Computed values

1. orthorhombic sodium manganese dioxide, T/K = 300: r2SCAN+U median group velocity of heat-carrying phonons along the direction of highest thermal conductivity 3.5 km/s, median phonon scattering time for heat-carrying modes in the direction of best heat conduction 3.0 ps